First-principles data

Task: estimate the SevenNet-0 (machine-learned potential) result for a neutral vacant Pd site (site 3 of 4) in Ti₂NbPd₉ (P4/mmm) (pure-element reservoirs, 48-atom supercell).
Answer: defect formation energy 1.5 eV

Q: What does r²SCAN give for a neutral vacant As site (site 2 of 3) in Al₆PAs₃Sb₂ (Pm) (pure-element reservoirs, 24-atom supercell)?
A: The defect formation energy is 4.0 eV.